First-principles data

DFT (PBEsol) predicts that In5/MoS2 monolayer, freestanding, with 1 in 16 top S atoms vacant (putative global minimum, unreacted with the surface) (remark: the same calculation in r2SCAN+rVV10 missed its lab check; each separated part has a vacancy of its own) has a binding energy per atom against isolated adatoms (positive if bound) of -0.23 eV, an energy to detach one atom as an isolated adatom of -0.59 eV and an energy to split into adsorbed clusters of 3 and 2 atoms of -0.49 eV. rev-vdW-DF2 gives Ir_2 cluster on α-cristobalite SiO2(101) with 4.9 single silanols per nm² (putative global minimum, unreacted with the surface) (remark: the same calculation in r2SCAN+rVV10 missed its lab check; may include a change of the surface itself; rests on an intact structure that is metastable against reacting with the surface) a binding energy per atom against isolated adatoms (positive if bound) of 1.56 eV and an energy to detach one atom as an isolated adatom of 3.12 eV. rev-vdW-DF2 predicts that monolayer WSe2 with an adsorbed Au_2 cluster (putative global minimum, unreacted with the surface) (remark: the same calculation in r2SCAN+rVV10 missed its lab check) has a binding energy per atom against isolated adatoms (positive if bound) of 0.93 eV, an energy to detach one atom as an isolated adatom of 1.86 eV, an energy per atom relative to the bulk metal of 1.58 eV and a binding energy per atom against free atoms (positive if bound) of 1.79 eV. rev-vdW-DF2 gives a 2-atom Ti nanocluster on the (0001) face of 4H-SiC, with one hydrogen atom bound to each outermost silicon atom (most stable structure found, including reactions with the surface) (remark: the same calculation in r2SCAN+rVV10 missed its lab check; it reacts with the surface, and a lower structure may well be missing) a binding energy per atom against isolated adatoms (positive if bound) of 1.67 eV, an energy per atom relative to the bulk metal of 1.89 eV and a binding energy per atom against free atoms (positive if bound) of 3.50 eV. DFT (PBEsol) gives a 3-atom Ta cluster on bare TiN(111), ending in Ti (lowest form found, unreacted with the surface) (remark: the same calculation in r2SCAN+rVV10 missed its lab check; includes a change of the slab's own moment; the slab's magnetism may be an artefact) a binding energy per atom against isolated adatoms (positive if bound) of 1.06 eV, an energy per atom relative to the bulk metal of 1.25 eV and a binding energy per atom against free atoms (positive if bound) of 7.68 eV. DFT (PBEsol) gives a cluster of 6 Rh atoms on the clean β-Si3N4(0001) surface (putative global minimum, unreacted with the surface) (remark: the same calculation in r2SCAN+rVV10 missed its lab check; a larger cell may hold a lower, longer shape; rests on an intact structure that is metastable against reacting with the surface; the surface is metastable, as it has a lower form) a binding energy per atom against isolated adatoms (positive if bound) of 0.04 eV, an energy to detach one atom as an isolated adatom of -0.12 eV, an energy per atom relative to the bulk metal of 0.76 eV, a binding energy per atom against free atoms (positive if bound) of 5.92 eV, an energy to split into adsorbed clusters of 4 and 2 atoms of -0.14 eV and an energy to split into adsorbed clusters of 3 and 3 atoms of -0.61 eV. r2SCAN+rVV10 gives Ni4 cluster adsorbed on clean NiAl(110) (putative global minimum, unreacted with the surface) (remark: this method missed its lab check; a larger cell may hold a lower, longer shape) a binding energy per atom against isolated adatoms (positive if bound) of 0.34 eV, an energy to detach one atom as an isolated adatom of 0.60 eV, an energy per atom relative to the bulk metal of 0.86 eV, a binding energy per atom against free atoms (positive if bound) of 3.98 eV and an energy to split into adsorbed clusters of 2 and 2 atoms of 0.88 eV. DFT (PBEsol) gives Ir_2 on clean Ge(100)-p(2×2) with buckled dimers (most stable structure found, including reactions with the surface) (remark: the same calculation in r2SCAN+rVV10 missed its lab check; may include a change of the surface itself; an atom lies within the surface; it reacts with the surface, and a lower structure may well be missing) a binding energy per atom against isolated adatoms (positive if bound) of 1.31 eV, an energy per atom relative to the bulk metal of 0.52 eV and a binding energy per atom against free atoms (positive if bound) of 7.85 eV. HSE06+D3(BJ)//r2SCAN+rVV10 predicts that Cu_4/ZnO(10-10) (wurtzite, bare surface) (putative global minimum, unreacted with the surface) (remark: the same calculation in r2SCAN+rVV10 missed its lab check; the flat form isn't level) has a binding energy per atom against isolated adatoms (positive if bound) of 0.78 eV, a binding energy per atom against free atoms (positive if bound) of 2.45 eV and an energy to split into adsorbed clusters of 2 and 2 atoms of 0.80 eV. DFT (PBEsol) predicts that Ag_3 on clean Si(100)-p(2×2) with buckled dimers (putative global minimum, unreacted with the surface) (remark: the same calculation in r2SCAN+rVV10 missed its lab check; may include a change of the surface itself) has a binding energy per atom against isolated adatoms (positive if bound) of 0.12 eV, an energy to detach one atom as an isolated adatom of 0.16 eV, an energy per atom relative to the bulk metal of 0.36 eV and a binding energy per atom against free atoms (positive if bound) of 2.73 eV. r2SCAN+rVV10 gives 6-atom iron cluster on the (110) surface of tungsten (putative global minimum, unreacted with the surface) (remark: this method missed its lab check) a binding energy per atom against isolated adatoms (positive if bound) of 0.24 eV, an energy to detach one atom as an isolated adatom of 0.38 eV, an energy per atom relative to the bulk metal of 0.14 eV, a binding energy per atom against free atoms (positive if bound) of 4.75 eV, an energy to split into adsorbed clusters of 4 and 2 atoms of 0.45 eV and an energy to split into adsorbed clusters of 3 and 3 atoms of 0.43 eV. r2SCAN+rVV10 gives a 2-atom In cluster on Al(111) (lowest form found, unreacted with the surface) (remark: this method missed its lab check) a binding energy per atom against isolated adatoms (positive if bound) of 0.10 eV, an energy to detach one atom as an isolated adatom of 0.20 eV and a binding energy per atom against free atoms (positive if bound) of 2.51 eV.